DFT results

Calculations on AlIn5Sb6 (P31m) with DFT (r2SCAN) yield a m$_h$* (harmonic average over directions) of 0.067 mₑ, a Voigt–Reuss–Hill shear modulus of 23.90 GPa, a VRH Young's modulus of 61.06 GPa, an enthalpy of mixing ΔH$_{mix}$ from the P63mc end members InSb and AlSb of 1.537 meV per atom, a ν (Hill average) of 0.278 and a hardness (Vickers, empirical estimate) of 3.609 GPa.
Calculations on Co2Ni3Cu2 (I4mm) with DFT-PBEsol yield a near-Fermi-level density of states (DOS, window half-width ≈ 0.2 eV) of 0.860 states/eV per atom, a spin polarisation near the Fermi level of -61.44 % and a largest local magnetic moment (spin contribution) of 1.706 μB.
With DFT (r2SCAN), we obtain for Hg2SeS (Cm) a ΔH$_f$ of -0.23 eV/atom.
With hybrid DFT (HSE06), we obtain for Al$_2$Pd$_4$TiHf (P$\bar{6}$m2) a calculated energy band gap of 0.00 eV.
Calculations on the (001) surface of Ni$_4$NbP$_2$ (P4$_2$/mnm) (film thickness 8.8 Å) with DFT-PBEsol yield a work function Φ of 4.78 eV.
With r2SCAN+D3(BJ), we obtain for the (100) surface of CaLa2As2 (P4/mbm) (4.0 Å film) a near-Fermi-level density of states (DOS, window half-width ≈ 0.2 eV) of 1.305 states/eV per atom.
Calculations on La-site Sr (Sr$_\text{La}$) in double perovskite RuLa$_2$NaO$_6$ (1/8 substitution) with DFT (r2SCAN) (remark: not the ground state) yield a total spin magnetic moment of the cell of 11 μB and a largest local magnetic moment (spin contribution) of 1.642 μB.
With BEEF-vdW, we obtain for Ga-site Tl (Tl$_\text{Ga}$) (4-fold site) in Ga$_3$ZnRh$_4$Sr$_2$ (C222) (1/9 substitution) a substitution energy of 1.21 eV.
Calculations on Se substituting for P in Rh4SiP (R-3m) (1 in 4) with OFR2 yield a near-Fermi-level density of states (DOS, window half-width ≈ 0.4 eV) of 0.509 states/eV per atom.
Calculations on Ge-site Sb (Sb$_\text{Ge}$) in In$_2$GeTe (I$\bar{4}$2d) (1/8 substitution) with DFT-PBEsol yield a calculated occupied-unoccupied gap of 0.000 eV.
Calculations on the (100) surface of CuFeZr$_3$ (C2/m) (film thickness 7.8 Å) with DFT-PBEsol yield a near-Fermi-level density of states (DOS, window half-width ≈ 0.2 eV) of 1.126 states/eV per atom.
Calculations on SnCuPd (P4/nmm) with DFT (r2SCAN) (remark: doubtful: two programs disagree under PBEsol) yield an optical constant n at 193 nm of 1.162.
With hybrid DFT (HSE06), we obtain for CdPb$_3$S$_4$ (Imm2) a calculated smallest direct gap of 1.831 eV.
Calculations on SnTa$_8$ (I4/mmm) with PET-MAD-S 1.6 (machine-learned potential) (remark: without LO-TO splitting) yield a top zone-centre optical mode of 158 cm^-1.
Calculations on an ultrathin sheet of Y$_2$O$_2$BrI (P4mm) (1-layer) with r2SCAN+D3(BJ)-ATM yield a cleaving energy of 0.22 J/m².
Calculations on the (100) surface of Al$_2$FeMn (I$\bar{4}$m2) (film thickness 3.6 Å) with hybrid DFT (HSE06) (remark: doubtful: it includes the strain energy of another functional's geometry) yield a surface energy σ of 2.05 J/m².